Q: What does r²SCAN give for interstitial Co in amorphous GeS2 (in the +3 charge state, mean over the most stable site of each cell) (remark: a learned potential made the glass; the guest binds to a flaw of the glass in some cells; charge or spin leaves the guest in some cells)?
A: The Bader charge of Co is 0.87 e and the net spin moment is 3 μB.

Q: What does r²SCAN on r²SCAN+rVV10 geometries give for a surface Co atom (bonded to 9 Co, and to C and O of the adsorbate; level with the adsorbate-free surface's top heavy atom; one of 3 alike) beside the adsorbed product of the step CCTBA → CO* + C11H10Co2O5* (CCTBA dissociates at its Co-C bond) on pristine cobalt (0001) substrate (at a coverage of 1.19/nm²) (remark: the product may have lower forms)?
A: The Bader charge of Co (ground state) is 0.18 e, the Bader charge of Co (with the core hole, counting its charge) is 0.05 e, the local spin moment of Co (ground state) is 1.81 μB and the local spin moment of Co (with the core hole) is 0.50 μB.